First-principles data

PtSnO4 (Pnma) by r²SCAN => density ρ 8.01 g/cm³, ΔE vs. competing phases 71 meV per atom, E$_{coh}$ per atom 4.56 eV atom⁻¹
CoRu (Pmma) by r²SCAN => density ρ 10.95 g/cm³, ΔE vs. competing phases 183 meV per atom, E$_{coh}$ per atom 5.33 eV atom⁻¹, total density of states (TDOS) at E$_{F}$ 0.98 per eV per atom
LiNd$_{2}$Te$_{8}$Se$_{2}$ (P$\bar{4}$m2) by vdW-DF3-opt2 => density ρ 6.41 g/cm³, ΔE vs. competing phases 46 meV per atom, total density of states (TDOS) at E$_{F}$ 0.33 per eV per atom
YGaSe$_{3}$ (R3m) by r²SCAN+rVV10 => density ρ 4.99 g/cm³, ΔE vs. competing phases 62 meV per atom, E$_{coh}$ per atom 4.48 eV atom⁻¹